Simulation summary

Q: What does r2SCAN give for the (010) surface of MnPd4H in Cmmm?
A: The surface energy is 1.16 J/m².

Q: What does r2SCAN give for the (12-32) surface of Gd3InO6 in R-3?
A: The surface energy is 1.34 J/m².

Q: What does r²SCAN+rVV10 give for the (015) surface of La2Th3 in Immm?
A: The surface energy is 1.13 J/m².

Task: estimate the r²SCAN+D4 result for a (110)-oriented surface of cubic scandium oxide bromide in P213.
Answer: surface energy 0.47 J/m²